Simulation summary

Within r²SCAN, DyRe₂ (No. 194) (remark: 4f moments left out) is found to have a magnetization M of 0.00 Bohr magnetons per atom. Ba₃SrTa₂O₉ (No. 164) was studied in HSE, where its magnetization M equals 0.00 Bohr magnetons per atom. Within r2SCAN+U, V₃W₂O₁₂ (No. 60) is found to have a magnetization M of 0.18 Bohr magnetons per atom. Within r²SCAN, A15 Mo₃Os is found to have a magnetization M of 0.00 Bohr magnetons per atom. La₄Pd₅Cu₂ (No. 10) was studied in r²SCAN, where its magnetization M equals 0.00 Bohr magnetons per atom. Within r2SCAN+rVV10, Bi₄InSe₇ (No. 12) is found to have a magnetization M of 0.00 Bohr magnetons per atom. ScW₁₂Mo₁₁O₄₈ (No. 65) was studied in r2SCAN+U, where its magnetization M equals 0.62 Bohr magnetons per atom. PdTe4 (C2/m) was studied in rev-vdW-DF2, where its magnetization M equals 0.00 Bohr magnetons per atom. Within r2SCAN+rVV10, Ba₄Al₃Si₅ (No. 187) is found to have a magnetization M of 0.00 Bohr magnetons per atom. BaAgScTe3 (Cmcm) was studied in r2SCANh, where its magnetization M equals 0.00 Bohr magnetons per atom. Cs₅Ga₃Se₇ (No. 12) was studied in r2SCAN+rVV10, where its magnetization M equals 0.00 Bohr magnetons per atom. Within r²SCAN, V₅Te₈ (No. 12) is found to have a magnetization M of 0.71 Bohr magnetons per atom. Within r²SCAN, TlMgF₃ (No. 194) is found to have a magnetization M of 0.00 Bohr magnetons per atom. Within r²SCAN, ScMn₆Ga₂Ge₄ (No. 187) is found to have a magnetization M of 0.00 Bohr magnetons per atom. As measured, NdCuAl (P-62m) has a saturation moment per atom of 0.6 μB (Fe2P type, printed per rare-earth atom). NdCuAl (No. 189) was studied in r²SCAN (remark: 4f moments left out), where its magnetization M equals 0.00 Bohr magnetons per atom. Within r2SCAN+rVV10, HgZn₃Te₄ (No. 31) is found to have a magnetization M of 0.00 Bohr magnetons per atom.